Computed values

We ran PBEsol on CoFe<sub>4</sub>B<sub>3</sub>(001) (I4/mcm) and found that its work function Φ is 5.14 eV.